Calculations on Si2Cl6/(CH3)3CN-covered tetragonal MoSi2(112) (Si-terminated, 2.4 (CH3)3CN/nm²) (1.65 nm² cell) with optB88-vdW//rev-vdW-DF2 (remark: the same calculation in rev-vdW-DF2 missed its lab check on clean surfaces) yield an adsorption energy ΔE_ads (exothermic negative) of -0.73 eV.
With r2SCAN+rVV10//rev-vdW-DF2, we obtain for the elementary step SiH3Cl* → SiH2Cl* + H* on the Pt-precovered (17.7 per nm²) Si-terminated PtSi(011) surface, axes b < a < c (1.58 nm² cell) (remark: the same calculation in rev-vdW-DF2 missed its lab check on clean surfaces' barriers; an adsorbed state may be short-lived; it may split as it lands; the path may rise further; only an estimate, as no saddle converged; further bonds break past the saddle; the top lies below the separated reactants or products) a reaction barrier measured from the adsorbed reactant of -0.10 eV.